Computed values

crystal	space group	case	method	result
SnTa2O6	C2/m, monoclinic	-0.8% biaxial strain in the (001) plane	MACE-MPA-0 (machine-learned potential)	elastic strain energy 1.245 meV per atom; mean in-plane stress (negative in compression) -1.671 GPa
Fe3Si	Fm-3m, cubic	-1.5% uniaxial strain along [111]	SevenNet-0 (machine-learned potential)	elastic strain energy 2.151 meV per atom; axial stress under uniaxial loading (tensile positive) -4.278 GPa
PdNiLa4N4	Cmmm, orthorhombic	+3.6% biaxial strain in the (001) plane, other dimensions held	DFT-r2SCAN	elastic strain energy 36.40 meV per atom; mean in-plane stress (negative in compression) 8.668 GPa
Cs2NaScCl6 double perovskite	Fm-3m	-2% biaxial strain in the (001) plane	rSCAN	elastic strain energy 5.609 meV per atom; mean in-plane stress (negative in compression) -1.236 GPa
Y2ScAlO6	R-3	+0.8% uniaxial strain along [0001]	DFT-PBEsol	elastic strain energy 0.408 meV per atom; axial stress under uniaxial loading (tensile positive) 1.780 GPa
Zn3SnHg2S6	P1	-1.2% uniaxial strain along [100]	DFT-PBEsol	elastic strain energy 0.490 meV per atom; axial stress under uniaxial loading (tensile positive) -0.562 GPa
BaPd2S4	P21/m	-0.8% biaxial strain in the (001) plane	DFT-PBEsol	elastic strain energy 0.690 meV per atom; mean in-plane stress (negative in compression) -0.589 GPa
SnGa2Te	I-42d, tetragonal	+1.5% uniaxial strain along [100]	DFT-r2SCAN	elastic strain energy 0.954 meV per atom; axial stress under uniaxial loading (tensile positive) 0.733 GPa
InGa6Sb5As2	R3m	-1.5% biaxial strain in the (0001) plane	SevenNet-0 (machine-learned potential)	elastic strain energy 3.084 meV per atom; mean in-plane stress (negative in compression) -1.172 GPa
pyrite-type SnO2	Pa-3, cubic	+2.25% shear strain between [110] and [001]	DFT-PBEsol	elastic strain energy 1.942 meV per atom; shear stress 2.464 GPa
ZrCaLi2As4	P4mm, tetragonal	+0.75% biaxial strain in the (110) plane	MACE-MPA-0 (machine-learned potential)	elastic strain energy 0.812 meV per atom; mean in-plane stress (negative in compression) 0.888 GPa
Pd2In3	P-3m1	+2.4% biaxial strain in the (0001) plane, other dimensions held	CHGNet 0.3.0 (machine-learned potential)	elastic strain energy 9.451 meV per atom; mean in-plane stress (negative in compression) 2.730 GPa